When Te(Sb) in In₃As₂Sb in I-4m2, tetragonal (1 in 5) is calculated with revPBE (remark: doubtful: it includes the strain energy of another functional's geometry), the substitution energy is -0.37 eV.
When O(N) (site 2 of 3) in HfZr₄N₅ in C2/m, monoclinic (1 in 15) is calculated with DFT-PBE (remark: doubtful: it includes the strain energy of another functional's geometry), the substitution energy is -1.43 eV.
We ran AM05 on titanium-site vanadium in rhombohedral BaTiO₃ (1 in 7) (remark: doubtful: it includes the strain energy of another functional's geometry) and found that its substitution energy is 2.50 eV.
When Sn(Ge) (site 2 of 9) in Si₃Ge₉N₁₆ in P1, triclinic (1 in 9) is calculated with RPBE (remark: doubtful: it includes the strain energy of another functional's geometry), the substitution energy is 1.16 eV.